Task: estimate the r2SCAN result for a neutral vacant Ba site in Ba1 Co1 O6 Sr1 W1 (space group F-43m) (40-atom supercell) (remark: not the ground state; doubtful: the run may have ended in a false, metastable or unconverged electronic or spin state).
Answer: DOS near E_F (about ±0.4 eV) 0.232 states/eV per atom and spin polarisation in the vicinity of the Fermi level -91.78 %

Task: estimate the LDA result for a neutral vacant Zr site in B1 Cr1 Zr1 (space group P4/nmm) (24-atom supercell).
Answer: DOS near E_F (about ±0.4 eV) 0.680 states/eV per atom and largest atomic spin magnetic moment 0.000 μB

Task: estimate the r2SCAN result for ZrTi2VS8 (space group P-1).
Answer: DOS near E_F (about ±0.4 eV) 0.269 states/eV per atom, spin polarisation in the vicinity of the Fermi level 78.17 % and largest atomic spin magnetic moment 1.214 μB

Task: estimate the PBEsol result for Cr substituting for Mn (site 1 of 3) in Ga1 Mn1 (space group R-3m) (1-in-13 replacement) (remark: doubtful).
Answer: DOS near E_F (about ±0.4 eV) 0.821 states/eV per atom, spin polarisation in the vicinity of the Fermi level 10.70 %, net spin magnetisation per cell 21.95 μB and largest atomic spin magnetic moment 2.163 μB

Task: estimate the rVV10 result for a neutral Mo-on-Cu antisite (next to 9 Al and 3 Mo) in Al8 Cu2 Mo1 Nb1 (space group P312) (36-atom supercell).
Answer: DOS near E_F (about ±0.4 eV) 0.539 states/eV per atom

Task: estimate the PBEsol result for C1 P3 Se3 Y8 (space group R-3m).
Answer: DOS near E_F (about ±0.4 eV) 0.488 states/eV per atom

Q: What does GFN1-xTB (tight binding) give for a neutral O interstitial defect in C1 Ge2 (space group I41/amd) (30-atom supercell)?
A: The DOS near E_F (about ±0.4 eV) is 0.066 states/eV per atom.

Task: estimate the vdW-DF3-opt1 result for Bi substituting for Ru in K2NiF4-type SRO214 (1-in-5 replacement).
Answer: DOS near E_F (about ±0.4 eV) 0.406 states/eV per atom

Task: estimate the HSE06 result for a neutral vacant Zn site (site 2 of 3) in Pd4 Sr2 Zn5 (space group Fmmm) (33-atom supercell).
Answer: DOS near E_F (about ±0.4 eV) 0.260 states/eV per atom

Task: estimate the r2SCAN result for Sn substituting for In in Mg3Pd4In2 (space group P-3m1) (1 in 8).
Answer: DOS near E_F (about ±0.4 eV) 0.350 states/eV per atom

Q: What does r2SCAN give for Cl substituting for C in trinickel carbide (space group R-3c) (with 25% chlorine)?
A: The DOS near E_F (about ±0.4 eV) is 0.626 states/eV per atom.

Q: What does optB88-vdW give for Pb substituting for W in hexagonal tungsten monocarbide (space group P-6m2) (1-in-18 replacement)?
A: The DOS near E_F (about ±0.4 eV) is 0.205 states/eV per atom.

Task: estimate the HISS result for La substituting for Nb in beta-niobium hemicarbide (space group P-31m) (1-in-18 replacement).
Answer: DOS near E_F (about ±0.4 eV) 0.381 states/eV per atom

Q: What does HSE06 give for P2 Sb1 Se3 Y6 (space group P-1)?
A: The DOS near E_F (about ±0.4 eV) is 0.274 states/eV per atom.

Task: estimate the r2SCAN result for a neutral Nb-on-Co antisite in Co1 Nb1 Ni1 Ru1 (space group Pmmm) (32-atom supercell).
Answer: DOS near E_F (about ±0.4 eV) 0.668 states/eV per atom, spin polarisation in the vicinity of the Fermi level -14.29 %, net spin magnetisation per cell 8.311 μB and largest atomic spin magnetic moment 1.444 μB

Task: estimate the N12 result for a neutral Sb vacancy (next to 8 Ti and 2 V) in Ti10VSb5 (space group C2) (32-atom cell) (remark: doubtful: the average over energy may be far from the value at the Fermi level itself, and can even change the other way).
Answer: DOS near E_F (about ±0.4 eV) 1.165 states/eV per atom

Q: What does HSE06 give for Sc substituting for Zr in zirconium monotelluride (space group P-6m2) (1-in-18 replacement)?
A: The DOS near E_F (about ±0.4 eV) is 0.177 states/eV per atom.

Q: What does HSE12s give for FeCoAs4 (space group P2/m)?
A: The DOS near E_F (about ±0.4 eV) is 0.100 states/eV per atom, the spin polarisation in the vicinity of the Fermi level is 42.74 % and the largest atomic spin magnetic moment is 1.173 μB.

Task: estimate the rev-vdW-DF2 result for Se1 Ta2 (space group P4/nmm).
Answer: DOS near E_F (about ±0.4 eV) 0.592 states/eV per atom

Task: estimate the r2SCAN result for CaAl3Ge (space group P1).
Answer: DOS near E_F (about ±0.4 eV) 0.396 states/eV per atom, G_Hill 12.84 GPa, VRH-averaged elastic modulus E 35.96 GPa and Poisson's ratio (Voigt–Reuss–Hill average) 0.400

Task: estimate the PBEsol result for Cr5 Ge2 Mn3 Si2 W4 (space group Fmm2).
Answer: DOS near E_F (about ±0.4 eV) 0.942 states/eV per atom, spin polarisation in the vicinity of the Fermi level -14.14 %, largest atomic spin magnetic moment 0.668 μB and enthalpy of mixing ΔH_mix from the P4/mmm end members W2Mn4GeSi and W2Cr4GeSi 10.10 meV/atom

Task: estimate the r2SCAN result for a neutral vacant Hf site (site 2 of 2) in Cr1 Hf1 Mo2 N4 (space group Pm) (32-atom supercell).
Answer: DOS near E_F (about ±0.4 eV) 0.332 states/eV per atom, spin polarisation in the vicinity of the Fermi level 6.35 %, net spin magnetisation per cell 0.152 μB and largest atomic spin magnetic moment 2.467 μB

Task: estimate the rev-vdW-DF2 result for Ge substituting for C (site 1 of 2) in C1 Si6 (space group R3m) (1-in-8 replacement).
Answer: DOS near E_F (about ±0.4 eV) 0.081 states/eV per atom

Task: estimate the LDA result for Ag substituting for Cu in Ba2 Cu1 Ir1 O6 (space group Fm-3m) (1-in-4 replacement).
Answer: DOS near E_F (about ±0.4 eV) 0.703 states/eV per atom, spin polarisation in the vicinity of the Fermi level 7.83 %, net spin magnetisation per cell 11.3 μB and largest atomic spin magnetic moment 1.093 μB

Q: What does PBEsol give for a neutral Ge-on-Mg antisite in Ge1 Mg1 Yb1 (space group Pnma) (24-atom supercell)?
A: The DOS near E_F (about ±0.4 eV) is 4.446 states/eV per atom.

Q: What does HSE06 give for Cu2 Rh3 Y1 (space group P6/mmm)?
A: The DOS near E_F (about ±0.4 eV) is 0.680 states/eV per atom.

Q: What does r2SCAN give for Ca2 Ga1 Ir2 Si1 (space group P4mm)?
A: The DOS near E_F (about ±0.4 eV) is 0.389 states/eV per atom, the G_Hill is 52.62 GPa, the VRH-averaged elastic modulus E is 128.5 GPa, the elastic constant C11 is 195.5 GPa, the elastic constant C12 is 57.43 GPa and the elastic constant C13 is 39.43 GPa.

Task: estimate the TM result for MAX-phase chromium aluminium carbide.
Answer: DOS near E_F (about ±0.4 eV) 0.835 states/eV per atom

Q: What does r2SCAN give for Al5 Nb1 Ti4 (space group Cm)?
A: The DOS near E_F (about ±0.4 eV) is 0.711 states/eV per atom.

Task: estimate the r2SCAN result for N substituting for B in YRh3B2 (space group P6/mmm) (1 in 12).
Answer: DOS near E_F (about ±0.4 eV) 0.355 states/eV per atom

Task: estimate the PBEsol result for Se substituting for P in CrPd5P (space group P4/mmm) (1 in 4).
Answer: DOS near E_F (about ±0.4 eV) 0.738 states/eV per atom, spin polarisation in the vicinity of the Fermi level 69.56 %, net spin magnetisation per cell 13.91 μB and largest atomic spin magnetic moment 3.161 μB

Q: What does r²SCAN+SOC give for D022 tantalum trialuminide (space group I4/mmm)?
A: The DOS near E_F (about ±0.4 eV) is 0.164 states/eV per atom.